{"compound": "SnCd2Mn2", "space_group": "#81", "method": "PBE", "net magnetization [Bohr magnetons per atom]": 1.07}
{"compound": "LiCrGeO4", "space_group": "Pnma", "method": "r2SCAN", "net magnetization [Bohr magnetons per atom]": 0.43}
{"compound": "MnSiSb2", "space_group": "#156", "method": "r2SCAN", "net magnetization [Bohr magnetons per atom]": 0.95}
{"compound": "MnTe", "space_group": "#119", "system": "P = 1.5 GPa", "method": "PBEsol", "net magnetization [Bohr magnetons per atom]": 0.00}
{"compound": "NiFe5O8", "space_group": "#166", "system": "-0.5% isotropic strain within the (0001) plane", "method": "PBE", "remark": "not the ground state; doubtful", "net magnetization [Bohr magnetons per atom]": 1.10}
{"compound": "CdMnSSe", "space_group": "P3m1", "system": "spins alternating (10-10) planes", "method": "vdW-DF-C09", "net magnetization [Bohr magnetons per atom]": 0.00}
{"compound": "FeTaSe2Te2", "space_group": "P-6m2", "method": "revPBE", "net magnetization [Bohr magnetons per atom]": 0.00}
{"compound": "RuLaCa2O6", "space_group": "#148", "system": "using the Sr2LaRuO6 cell parameters", "method": "PBEsol", "net magnetization [Bohr magnetons per atom]": 0.30}
{"compound": "InNiCo", "space_group": "#156", "method": "PBEsol", "net magnetization [Bohr magnetons per atom]": 0.37}
{"compound": "Ni2CoFeB2", "space_group": "#42", "method": "WC", "net magnetization [Bohr magnetons per atom]": 0.51}
{"compound": "CuNiRh", "space_group": "#156", "method": "LAK", "net magnetization [Bohr magnetons per atom]": 0.45}
{"compound": "thiospinel MnSc2S4", "system": "uniaxial strain ε = +1.6% along [001]", "method": "HSE06", "net magnetization [Bohr magnetons per atom]": 0.71}